[r2SCAN] cubic TiIrPdCu (space group F-43m): energy of formation = -0.53 eV/atom
[r2SCAN] HfAgGe (space group I4/mmm): states at the Fermi level = 0.23 per eV per atom
[r²SCAN+rVV10] orthorhombic FrLi₂P (space group Pmmn): energy above hull = 0.0 meV/atom, density = 4.38 g/cm³, formation energy with spin-orbit coupling = -0.638 eV/atom
[r2SCAN] orthorhombic Hf₃TiSb₂ (space group Immm): quadrupole coupling size (Sb) = 22.3 MHz, highest NQR line (Sb) = 6.68 MHz